At the r2SCAN meta-GGA level, a (11-21) slab of Zr5Al3C (space group P6_3/mcm) shows a surface energy σ of 1.95 J/m^2. According to r²SCAN+rVV10, a (11-20) slab of aluminum monoselenide (space group R3m) has a surface energy σ of 0.87 J/m^2. According to r2SCAN meta-GGA, a (11-20) slab of VIrBe4 (space group P6_3mc) has a surface energy σ of 2.69 J/m^2. According to r2SCAN meta-GGA, a (100) slab of Ho2AgO4 (space group Cmce) has a surface energy σ of 1.11 J/m^2. According to r²SCAN+rVV10, a (001) slab of MgIn2Bi (space group P4/mmm) has a surface energy σ of 0.44 J/m^2. According to r²SCAN+rVV10, the (010) surface of AuSe4S2Br2 (space group P-1) has a surface energy σ of 0.18 J/m^2. At the r2SCAN meta-GGA level, the (10-11) surface of YTiSbO6 (space group P312) shows a surface energy σ of 1.08 J/m^2. According to r2SCAN meta-GGA, a (10-12) slab of corundum-type Mg4Ta2O9 (space group P-3c1) has a surface energy σ of 1.27 J/m^2. At the r²SCAN+rVV10 level, a (100) slab of MgIn2Ge2 (space group P4/mbm) (remark: perhaps lowered by a distortion) shows a surface energy σ of 0.58 J/m^2. At the r2SCAN meta-GGA level, a (100) slab of Li5Mg2Ag5 (space group C2/m) shows a surface energy σ of 0.73 J/m^2. At the r²SCAN+rVV10 level, a (01-12) slab of Y3CSe2 (space group P-3m1) shows a surface energy σ of 0.89 J/m^2. According to r2SCAN meta-GGA, the (210) surface of Zn3BeSe4 (space group P-43m) has a surface energy σ of 0.58 J/m^2. At the r2SCAN meta-GGA level, a (02-21) slab of LiPd6In8 (space group R-3) shows a surface energy σ of 1.04 J/m^2. According to r2SCAN meta-GGA, a (010) slab of Li2CdGeO4 (space group Pmn2_1) has a surface energy σ of 0.53 J/m^2. At the r2SCAN meta-GGA level, a (310) slab of Y11Ag4In9 (space group Cmmm) shows a surface energy σ of 1.20 J/m^2. At the r²SCAN+rVV10 level, a (021) slab of bromine pentafluoride (space group Cmc2_1) shows a surface energy σ of 0.14 J/m^2. At the r2SCAN meta-GGA level, a (310) slab of Fe4Al (space group I4/m) shows a surface energy σ of 2.18 J/m^2. At the r2SCAN meta-GGA level, a (100) slab of Tb2SeS (space group I4_1/amd) shows a surface energy σ of 0.59 J/m^2. At the r2SCAN meta-GGA level, a (111) slab of A15 Zr3Au shows a surface energy σ of 1.86 J/m^2. According to r2SCAN meta-GGA, a (01-12) slab of Sc2V4O9 (space group P-3c1) has a surface energy σ of 1.27 J/m^2. At the r2SCAN meta-GGA level, the (110) surface of Mn2Co21B6 (space group Fm-3m) shows a surface energy σ of 2.55 J/m^2. At the r2SCAN meta-GGA level, a (301) slab of ZrPt8 (space group I4/mmm) shows a surface energy σ of 1.81 J/m^2. At the r2SCAN meta-GGA level, a (101) slab of ZrMoSi (space group Pnma) shows a surface energy σ of 2.35 J/m^2. At the r2SCAN meta-GGA level, the (111) surface of BiNiO3 (space group P21/c) shows a surface energy σ of 1.01 J/m^2.